[hybrid DFT (HSE06)] Mo2N2SiV (P4mm, #99): mean density of states in a window of roughly ±0.2 eV centred on E_F = 0.315 states/eV per atom
[MN12-L] Al2Cu5 (I4/mmm, #139), under 2.5 GPa pressure: mean density of states in a window of roughly ±0.2 eV centred on E_F = 0.250 states/eV per atom